Simulation summary

formula, symmetry, case, functional, remark, result
SiO2, Imma, "neutral O vacancy (site 1 of 3), 36-atom cell, O-rich", r2SCAN, doubtful: it includes the strain energy of another functional's geometry, formation energy E_f 5.93 eV
Al3Sb2P, I-4m2, "(100) surface, 4.2 Å film", PBE, -, γ_surf 0.49 J m⁻²
AgCu2Sn, "Pmn21, no. 31", -, PET-OMAD-S (machine-learned potential), -, GH 32.46 GPa; Young's modulus (Voigt–Reuss–Hill average) 88.44 GPa
ordered Hf0.75Zr0.25N, "Pm-3m, no. 221", "oxygen at the nitrogen position (next to 6 Hf), 1 in 16", r2SCAN, -, D(E) averaged from about 0.4 eV below to about 0.4 eV above EF 0.287 states/eV per atom
ordered AlSe0.5S0.5, "P-3m1, no. 164", "two-dimensional structure, 1 layer", HSE06@PBE, doubtful, IP 6.52 eV
Sc3AlInN5, Imm2, -, r2SCAN, doubtful: it includes the strain energy of another functional's geometry, enthalpy of formation -1.51 eV/atom
HfTi2N3, P-3m1, "W substituting for Hf, 1 in 4", vdW-DF-cx, -, D(E) averaged from about 0.4 eV below to about 0.4 eV above EF 0.400 states/eV per atom
CuAlNCl (11-20), "P3m1, no. 156", 4.9 Å film, PBE, -, IP 5.03 eV